Computed values

We ran PBEsol on ScCuSi in P31m, trigonal and found that its cell length a is 6.329 angstrom and its lattice constant c is 3.910 angstrom. When PdAu in R$\bar{3}$m, rhombohedral is calculated with revPBE, the electronic density of states near the Fermi level (within about 0.2 eV) is 0.588 states/eV per atom and the average Fermi velocity is 5.455 10⁵ m/s. When a HfNbC$_{2}$(11$\bar{2}$0) slab in R$\bar{3}$m, rhombohedral (9.7 Å thick layer) is calculated with PBEsol, the electron work function is 3.73 eV. When $\mathrm{B_{i}}^{0}$ in MgAl$_{2}$ in Cmmm, orthorhombic (periodic cell with 36 atoms) is calculated with PBEsol, the electronic density of states near the Fermi level (within about 0.4 eV) is 0.385 states/eV per atom.